DFT results

Formula  Space group  Theory  Result
AlGa$_{6}$InS$_{2}$Te$_{6}$  Cm  r²SCAN+D3(BJ)  density 5.021 g/cm3; ⟨d$_{NN}$⟩ 2.512 angstrom; a-axis lattice constant 34.03 angstrom; length of lattice vector b 3.986 angstrom; c-axis length 6.919 angstrom; angle between the a and c axes of the conventional cell 101.6 deg
Mg2CoCu3O6  Pm  r²SCAN  density 5.564 g/cm3; ⟨d$_{NN}$⟩ 1.965 angstrom; a-axis lattice constant 3.115 angstrom; length of lattice vector b 4.053 angstrom; c-axis length 9.346 angstrom; angle between the a and c axes of the conventional cell 94.38 deg
Ag$_{12}$SbSn$_{3}$  Fmm2  r²SCAN  density 9.685 g/cm3; ⟨d$_{NN}$⟩ 2.947 angstrom; average bond length from Sn to its 12 closest atoms 2.996 angstrom; average bond length from Sb to its 12 closest atoms 3.018 angstrom
ZrScCo4Al2  P4/mmm  r²SCAN  density 6.479 g/cm3; ⟨d$_{NN}$⟩ 2.554 angstrom; a-axis lattice constant 6.014 angstrom; c-axis length 6.036 angstrom; average bond length from Zr to its 8 closest atoms 2.678 angstrom; average bond length from Sc to its 8 closest atoms 2.646 angstrom
Hf3Zr5C2N2  C2  r²SCAN  density 8.721 g/cm3; ⟨d$_{NN}$⟩ 2.248 angstrom; a-axis lattice constant 6.428 angstrom; length of lattice vector b 9.620 angstrom; c-axis length 6.428 angstrom; angle between the a and c axes of the conventional cell 90.48 deg
CuAgO2  I4122  r²SCAN  density 6.718 g/cm3; ⟨d$_{NN}$⟩ 1.971 angstrom; a-axis lattice constant 4.404 angstrom; c-axis length 10.37 angstrom; average bond length from Ag to its 4 closest atoms 2.166 angstrom; average bond length from Cu to its 4 closest atoms 1.906 angstrom
Ce$_{2}$O$_{3}$S  Pn$\bar{3}$m  r²SCAN  density 6.226 g/cm3; ⟨d$_{NN}$⟩ 2.499 angstrom; a-axis lattice constant 5.771 angstrom; average bond length from O to its 4 closest atoms 2.499 angstrom; average bond length from S to its 4 closest atoms 2.499 angstrom
CuInSeSnTe$_{3}$  P1  HSE  density 5.668 g/cm3; ⟨d$_{NN}$⟩ 2.581 angstrom; a-axis lattice constant 6.038 angstrom; length of lattice vector b 6.049 angstrom; c-axis length 7.384 angstrom; average bond length from Te to its 3 closest atoms 2.736 angstrom
AlLaS$_{3}$  R$\bar{3}$c  HSE  density 4.291 g/cm3; ⟨d$_{NN}$⟩ 2.483 angstrom; a-axis lattice constant 6.746 angstrom; c-axis length 15.44 angstrom; average bond length from La to its 6 closest atoms 3.048 angstrom; average bond length from Al to its 6 closest atoms 2.398 angstrom
Ag$_{2}$Au$_{5}$CuIn$_{6}$Sn$_{2}$  Fmm2  r²SCAN  density 10.90 g/cm3; ⟨d$_{NN}$⟩ 2.769 angstrom; a-axis lattice constant 7.291 angstrom; length of lattice vector b 8.757 angstrom; c-axis length 20.90 angstrom; average bond length from Au to its 9 closest atoms 2.939 angstrom
Zr5TiN6  P-6  r²SCAN  density 6.410 g/cm3; ⟨d$_{NN}$⟩ 2.192 angstrom; a-axis lattice constant 5.408 angstrom; c-axis length 6.013 angstrom; average bond length from Ti to its 3 closest atoms 2.167 angstrom; average bond length from Zr to its 3 closest atoms 2.227 angstrom
HfIr$_{4}$Ni$_{4}$Zr$_{3}$  Cm  r²SCAN  density 12.76 g/cm3; ⟨d$_{NN}$⟩ 2.600 angstrom; a-axis lattice constant 8.349 angstrom; length of lattice vector b 10.04 angstrom; c-axis length 4.981 angstrom; angle between the a and c axes of the conventional cell 114.8 deg